First-principles data

ordered W0.5Mo0.5S2, 2D form, uniaxial strain of +1% in the sheet plane, transverse to the shortest primitive vector by DFT-PBEsol → a-axis lattice constant 3.141 Å, b lattice parameter 5.708 Å, mean nearest-neighbor separation 2.402 Å, thickness excluding van der Waals radii 3.458 Å, smallest first-neighbour distance of molybdenum 2.374 Å, d_max from Mo to its first coordination shell 2.757 Å
ordered Sn0.125Si0.875C (Pm, monoclinic) by DFT-PBEsol → a-axis lattice constant 5.441 Å, b lattice parameter 3.137 Å, unit-cell edge length c 10.29 Å, ρ_calc 3.889 g/cm3, mean nearest-neighbor separation 1.894 Å, β (conventional cell) 90.01 deg
NiFeB2 (Pmc2_1, orthorhombic) by DFT-PBEsol → a-axis lattice constant 3.039 Å, b lattice parameter 3.902 Å, unit-cell edge length c 5.179 Å, ρ_calc 7.363 g/cm3, mean nearest-neighbor separation 1.950 Å, smallest first-neighbour distance of nickel 2.070 Å
WVN2 (Imm2, orthorhombic), uniaxial [100] strain of -2% by DFT-r2SCAN → a-axis lattice constant 2.761 Å, b lattice parameter 5.523 Å, unit-cell edge length c 4.883 Å, ρ_calc 11.72 g/cm3, mean nearest-neighbor separation 2.116 Å, smallest first-neighbour distance of nitrogen 2.115 Å